Calculated properties

| formula | symmetry | theory | theoretical single-layer band gap [eV] |
|---|---|---|---|
| CuSeO3 | C2/m | HSE06 | 3.47 |